First-principles data

HSE06 hybrid DFT run on alpha-cobalt dicyanamide, iron replacing cobalt (Fe_Co), site fraction 1/4 (remark: doubtful: it includes the strain energy of another functional's geometry) finished: substitution energy = 0.53 eV
vdW-DF2 run on Sc3Cu (Immm), (010) facet, film thickness 7.1 Å finished: work function = 3.69 eV